With DFT (PBEsol), we obtain for the band of the rock of CH3 bonded to Si (the highest in wavenumber of 3 such; 3 modes per cell) at the reacting site before the step O-SiMe3* + SiH2Cl2 → O-SiH2Cl* + SiMe3Cl (earlier: SiMe3(NMe2) binds at O-H and loses NMe2 as HNMe2) on α-cristobalite SiO2(101) with 4.9 single silanols per nm² (1.6 nm² cell) (remark: not checked against measurements; rough, from few k-points) an infrared intensity (per cell, summed over both in-plane directions) of 380 km/mol.